We ran HISS on substitutional nitrogen on the oxygen site in monoclinic HfO2 (oxygen site having 3 hafnium neighbours, mean distance 2.08 Å, excess of spin-up over spin-down worth 1 μB at charge +4 and 0 μB at charge +3, charge +3 relaxed to a metastable form) (remark: it has rearranged away from the named sites; one charge is never the lowest (negative U); such values missed their lab check) and found that its spectral width of the emission at T = 0 K (e⁻ capture, initial q = +4) is 0.51 eV.